DFT results

Tl₂Ca₃O₆ [Pbam, orthorhombic] | DFT (r2SCAN) | K_0: 112 GPa